Computed values

1. monoclinic OsSiTe (space group P21/c, No. 14): DD-RSH-CAM with spin-orbit coupling calculated excess of the least direct gap over the band gap by DD-RSH-CAM 0.34 eV
2. LiSrP (space group P63/mmc): DD-RSH-CAM with spin-orbit coupling calculated excess of the least direct gap over the band gap by DD-RSH-CAM 0.10 eV
3. rutile-type silicon dioxide: DD-RSH-CAM calculated excess of the least direct gap over the band gap by DD-RSH-CAM 0.00 eV
4. cubic K6MgCl8 (space group Fm-3m, No. 225): DD-RSH-CAM calculated excess of the least direct gap over the band gap by DD-RSH-CAM 0.03 eV
5. monoclinic BeAl4S7 (space group C2/m, No. 12): DD-RSH-CAM calculated excess of the least direct gap over the band gap by DD-RSH-CAM 0.00 eV
6. Sb2S5 (space group P21/c): DD-RSH-CAM with spin-orbit coupling calculated excess of the least direct gap over the band gap by DD-RSH-CAM 0.16 eV
7. Sr4V2O4(Se2O5)(SeO3)4 (space group Fdd2): DD-RSH-CAM with spin-orbit coupling calculated excess of the least direct gap over the band gap by DD-RSH-CAM 0.00 eV
8. orthorhombic gallium orthovanadate (space group Cmcm, No. 63): DD-RSH-CAM with spin-orbit coupling calculated excess of the least direct gap over the band gap by DD-RSH-CAM 0.12 eV
9. tetragonal hafnium oxysulfide (space group P4/nmm, No. 129): DD-RSH-CAM with spin-orbit coupling calculated excess of the least direct gap over the band gap by DD-RSH-CAM 0.00 eV
10. rhombohedral stannous metaphosphate (space group R-3, No. 148): DD-RSH-CAM with spin-orbit coupling calculated excess of the least direct gap over the band gap by DD-RSH-CAM 0.03 eV
11. orthorhombic Be2GeSiN4 (space group Pmn21, No. 31): DD-RSH-CAM with spin-orbit coupling calculated excess of the least direct gap over the band gap by DD-RSH-CAM 0.00 eV
12. rhombohedral C3S (space group R3m, No. 160): DD-RSH-CAM calculated excess of the least direct gap over the band gap by DD-RSH-CAM 0.00 eV
13. Rb2TaSbO6 (space group Fm-3m): DD-RSH-CAM with spin-orbit coupling calculated excess of the least direct gap over the band gap by DD-RSH-CAM 0.04 eV
14. rhombohedral aluminium carbide: DD-RSH-CAM calculated excess of the least direct gap over the band gap by DD-RSH-CAM 0.74 eV
15. trigonal Sb(BO3)(TeO3) (space group P31c, No. 159): DD-RSH-CAM with spin-orbit coupling calculated excess of the least direct gap over the band gap by DD-RSH-CAM 0.06 eV
16. GeSiAs2 (space group Cm): DD-RSH-CAM with spin-orbit coupling calculated excess of the least direct gap over the band gap by DD-RSH-CAM 0.26 eV
17. SeO2 (space group P63/m): DD-RSH-CAM with spin-orbit coupling calculated excess of the least direct gap over the band gap by DD-RSH-CAM 0.06 eV
18. orthorhombic C4H11NBr2 (space group Pnma, No. 62): DD-RSH-CAM with spin-orbit coupling calculated excess of the least direct gap over the band gap by DD-RSH-CAM 0.00 eV
19. hexagonal Zn3BeAl8O16 (space group P63mc, No. 186): DD-RSH-CAM with spin-orbit coupling calculated excess of the least direct gap over the band gap by DD-RSH-CAM 0.00 eV
20. trigonal SrZn2P2 (space group P-3m1, No. 164): DD-RSH-CAM with spin-orbit coupling calculated excess of the least direct gap over the band gap by DD-RSH-CAM 0.48 eV
21. orthorhombic beryllium silicon nitride (space group Pna21, No. 33): DD-RSH-CAM calculated excess of the least direct gap over the band gap by DD-RSH-CAM 0.17 eV
22. orthorhombic Mg2SnGeN4 (space group Pmn21, No. 31): DD-RSH-CAM with spin-orbit coupling calculated excess of the least direct gap over the band gap by DD-RSH-CAM 0.00 eV
23. rhombohedral CsPrS2 (space group R-3m, No. 166): DD-RSH-CAM (remark: 4f levels left out) calculated excess of the least direct gap over the band gap by DD-RSH-CAM 0.39 eV
24. monoclinic AlBN2 (space group P2, No. 3): DD-RSH-CAM calculated excess of the least direct gap over the band gap by DD-RSH-CAM 0.30 eV
25. wurtzite aluminium antimonide (space group P63mc, No. 186): DD-RSH-CAM with spin-orbit coupling calculated excess of the least direct gap over the band gap by DD-RSH-CAM 0.00 eV
26. β-gallia (space group C2/m, No. 12): DD-RSH-CAM with spin-orbit coupling calculated excess of the least direct gap over the band gap by DD-RSH-CAM 0.00 eV
27. rhombohedral Ba3Sc4O9 (space group R-3, No. 148): DD-RSH-CAM with spin-orbit coupling calculated excess of the least direct gap over the band gap by DD-RSH-CAM 0.25 eV
28. monoclinic Ga19P7Se13 (space group Cm, No. 8): DD-RSH-CAM with spin-orbit coupling calculated excess of the least direct gap over the band gap by DD-RSH-CAM 0.13 eV
29. cubic VTcTe (space group F-43m, No. 216): DD-RSH-CAM with spin-orbit coupling calculated excess of the least direct gap over the band gap by DD-RSH-CAM 0.61 eV
30. cubic Ge3P4 (space group P-43m, No. 215): DD-RSH-CAM with spin-orbit coupling calculated excess of the least direct gap over the band gap by DD-RSH-CAM 0.04 eV
31. GaSe (space group P-6m2): DD-RSH-CAM with spin-orbit coupling calculated excess of the least direct gap over the band gap by DD-RSH-CAM 0.06 eV
32. SiSe (space group Cmc21): DD-RSH-CAM with spin-orbit coupling calculated excess of the least direct gap over the band gap by DD-RSH-CAM 0.13 eV